First-principles data

formula, space group, system, theory, hole mass (harmonic mean over directions) [m_e]
defect chalcopyrite cadmium selenogallate, -, same cell size and shape as CdAl2Se4, PBEsol+D3, 0.291
ordered Ga0.5Al0.5As, "I-42d, No. 122", same cell size and shape as GaAlP2, GGA-PBEsol, 0.208
GaBNP, "P3m1, No. 156", "+3% (0001) biaxial strain, out-of-plane dimension fixed", revPBE, 0.380
BeZnS2, "P-4m2, No. 115", -, GLLB-SC, 0.476